DFT results

Co2CuNiP2 in P-4m2 was studied in RPA@r²SCAN, where its energy of mixing from CoNiP and CoCuP in the P4/nmm structure equals 7.813 meV/atom.